Simulation summary

Crystal; Case; Theory; Remark; Binding energy offset of the zinc 2p3/2 photoemission peak from the substrate's own peak [eV]
bare amorphous InGaZnO4; "surface Zn atom (bonded to 4 O; 1.8 Å below the adsorbate-free surface's top heavy atom) beside reacted GaEt3 (split into C4H10Ga (on O) and C2H5 (on Ga)), coverage 0.86 per nm²"; HSE06 ΔSCF on r²SCAN+rVV10 geometries; "its lab check passed, but had no case like this; one small patch, and a learned potential made the glass; other products may be lower"; 0.33
hydroxyl-covered wurtzite-type ZnO(0001) bearing 5.6 bridge-bonded OH groups per square nanometer; "surface Zn atom (bonded to 4 O; 1.3 Å below the adsorbate-free surface's top heavy atom; one of 3 alike) beside reacted GaMe3 (split into C2H6Ga (on O) and CH3 (on Zn)), areal coverage of 0.92 per square nanometer"; PBEsol ΔSCF on r²SCAN+rVV10 geometries; "its lab check passed, but had no case like this; the slab has an unscreened polarization field; the slab's own field lowers the top's lines by roughly 0.2 eV against the substrate's; other products may be lower"; 0.56